ThNiPN (P4/nmm) by r²SCAN => formation energy -1.38 eV/atom
bismuth(III) oxide (Bi2O3) (P-3m1), (01-11) facet by r2SCAN+rVV10 => ionization energy 4.85 eV
Li3LaAs2 (P-3m1) by r²SCAN => volume 19.3 Å³/atom
AgAlSeS (11-20) surface (P3m1) by r2SCAN+rVV10 => ionization energy 5.82 eV